First-principles data

| Crystal | Case | Method | Remark | ETS − E(gas-phase reactant) [eV] |
|---|---|---|---|---|
| reaction Si3H8* → SiH3SiH2* + SiH3* on Mo/Si-terminated tetragonal MoSi2(110) | - | rev-vdW-DF2 | this method missed its lab check; it probably has a faster way to split | -3.15 |
| the reaction Mo(C6H6)2* → Mo(cyclo[CCHCHCHCHCH])(C6H6)* + H* on Mo(110) precovered with 4.6 NH per nm² | 1.75 nm² cell | r2SCAN+rVV10//rev-vdW-DF2 | the same calculation in rev-vdW-DF2 missed its lab check on clean surfaces' barriers; any barrier to entering the layer is left out | -0.73 |
| reaction Ru(PhEt)(chd)* → Ru(chd)* + PhEt* on Ru(0001) precovered with 5.0 H per nm² | 1.59 nm² cell, PhEt: ethylbenzene, chd: 1,3-cyclohexadiene | RPBE//rev-vdW-DF2 | the search may have missed a lower arrangement of the layer; the path may rise further; any barrier to entering the layer is left out; only an estimate, as no saddle converged | 1.86 |
| AlCp(CH3CH(CH2)CH3)2(ad) → Al(CH3CH(CH2)CH3)2(ad) + Cp(ad) on Al3Sc(111) (Al/Sc-terminated) | - | RPBE//rev-vdW-DF2 | - | 0.43 |
| cyclo[CH2CH2CH2CH2CH2CH2](ads) → cyclo[CH2CH2CH2CH2CH2CH](ads) + H(ads) on the mixed Ru/Si-terminated (110) surface of CsCl-structured RuSi | - | RPBE//rev-vdW-DF2 | - | 1.68 |
| the reaction Rh(cod)(Cp)* → Rh(Cp)* + cod* on Rh(211) | cod: 1,5-cyclooctadiene | RPBE//rev-vdW-DF2 | DFT didn't follow the whole path | 0.39 |
| reaction Cu(acac)2* → Cu(CH3C(O)CHC(CH2)O)(acac)* + H* on Al-terminated θ-CuAl2(001) precovered with 5.5 C2H5 per nm² | 1.83 nm² cell, acac: acetylacetonate | RPBE//rev-vdW-DF2 | the surface itself rearranges; the layer rearranges into a higher form than its reference, and a lower one may exist | 5.00 |
| reaction CoCp2* → Co(cyclo[CCHCHCHCH])(Cp)* + H* on Al/Co-terminated CoAl(110) | - | rev-vdW-DF2 | this method missed its lab check | -1.28 |
| the reaction Al(CH3CH(CH2)CH3)2Cl* → Al(CH3CH(CH2)CH3)Cl* + CH3CH(CH2)CH3* on Al/Ir-terminated IrAl(110) | - | optB88-vdW//rev-vdW-DF2 | the same calculation in rev-vdW-DF2 missed its lab check | -1.68 |
| reaction Ir(MeCp)(cod)* → Ir(cyclo[C(CH2)CHCHCHCH])(cod)* + H* on Ir(111) precovered with 0.6 (MeCp) per nm² | 1.61 nm² cell, cod: 1,5-cyclooctadiene | RPBE//rev-vdW-DF2 | any barrier to entering the layer is left out | 1.34 |
| reaction Al(CH3CH(CH2)CH3)3* → Al(CH3CH(CH2)CH3)2* + CH3CH(CH2)CH3* on Al/Ni-terminated NiAl(110) precovered with 3.0 (Cp) per nm² | periodic surface cell of 1.64 square nanometres | optB88-vdW//rev-vdW-DF2 | the same calculation in rev-vdW-DF2 missed its lab check on clean surfaces' barriers; the barrier may be too high, as the path starts above the reactants' lowest state; the saddle has no imaginary mode on a rigid slab | 0.28 |
| reaction Si2H6* → SiH3SiH2* + H* on Si-terminated ZrSi2(021) (axes c < a < b) | - | optB88-vdW//rev-vdW-DF2 | the same calculation in rev-vdW-DF2 missed its lab check | -0.36 |
| the reaction Si3H8* → SiH3SiH2SiH2* + H* on Si-terminated C49-TiSi2(021) (axes a < c < b) | - | RPBE//rev-vdW-DF2 | the barrier may be too low, as DFT didn't follow the whole path | 0.49 |
| formation of SiCl2N(C(CH3)(NCH3))(CH3)* and Cl* from SiCl3N(C(CH3)(NCH3))(CH3)* on the Si-terminated (011) facet of RhSi in the MnP structure (indexed with b < a < c) | - | optB88-vdW//rev-vdW-DF2 | the same calculation in rev-vdW-DF2 missed its lab check; the saddle is mainly another motion than the bond's breaking | -1.01 |
| CO2* → CO* + O* on the Si-terminated NbSi2(10-12) surface | - | optB88-vdW//rev-vdW-DF2 | the same calculation in rev-vdW-DF2 missed its lab check | -0.46 |
| dissociation of adsorbed SiCl2I2 into adsorbed SiClI2 and Cl on the Ni/Si-terminated NiSi(111) surface | - | RPBE//rev-vdW-DF2 | a lower path, on which other bonds change too, may exist; only an estimate, as no saddle converged | 1.00 |